La₂O₂Sn (I4/mmm) | HISS+SOC | volume 23.8 Å³ per atom
O₆SrTa₂ (P4/mmm) | PBEsol | median energy of the optical transitions 6.255 eV